{"compound": "Bi1 I6 Na2 Tl1", "space_group": "R3", "system": "Vac_I (q = 0) defect (site 2 of 2), relative to the pure elements, supercell of 30 atoms", "method": "HSE06", "formation energy [eV]": 1.8}
{"compound": "Ga1 Mg2 Pt1 Sr1", "system": "(100) thin film, ~9 Å thick, outermost Ga replaced by Si", "method": "r²SCAN", "remark": "doubtful", "DOS within ~0.2 eV of E_F [states/eV per atom]": 0.562}
{"compound": "Al6AsSb5", "space_group": "C2", "system": "(100) surface, 6.4 Å film", "method": "mBEEF", "remark": "doubtful: it includes the strain energy of another functional's geometry", "surface energy σ [J/m²]": 0.7}
{"compound": "CaTaIr", "space_group": "P4/nmm", "method": "PET-MAD-S 1.6 (machine-learned potential)", "bulk elastic modulus [GPa]": 83}